Calculated properties

We ran r2SCAN on V_O with added S near the a-Al₂O₃/a-InGaZnO₄ interface (1.2 Å into the amorphous Al2O3 from interface 1) (remark: one site in one model; includes a wider rearrangement of the stack; a lower structure may be missing; not checked against measurements) and found that its passivation reaction energy (negative if exothermic) exchanging atoms with orthorhombic S8 (Fermi level at mid-gap of amorphous InGaZnO4) is 1.99 eV and its passivation reaction energy (negative if exothermic) from H₂S, releasing H₂, Fermi level at mid-gap of amorphous InGaZnO₄ is 2.27 eV. We ran r2SCAN on an O vacancy with added S near the interface of SiO2 on Si3N4 (0.2 Å into the amorphous Si3N4 from interface 1) (remark: one site in one model; not checked against measurements) and found that its passivation reaction energy (negative if exothermic) exchanging atoms with orthorhombic S8 (Fermi level at mid-gap of amorphous Si3N4) is -1.45 eV and its passivation reaction energy (negative if exothermic) from H₂S, releasing H₂, Fermi level at mid-gap of amorphous Si₃N₄ is -1.17 eV. When an O vacancy with added S near the interface of amorphous HfO2 on amorphous InGa3Zn2O8 (0.2 Å into the amorphous HfO2 from interface 1) is calculated with r2SCAN (remark: one site in one model; includes a wider rearrangement of the stack; a lower structure may be missing; not checked against measurements), the passivation reaction energy (negative if exothermic) exchanging atoms with orthorhombic S8 (Fermi level at mid-gap of amorphous InGa3Zn2O8) is -1.43 eV and the passivation reaction energy (negative if exothermic) from H₂S, releasing H₂, Fermi level at mid-gap of amorphous InGa₃Zn₂O₈ is -1.15 eV.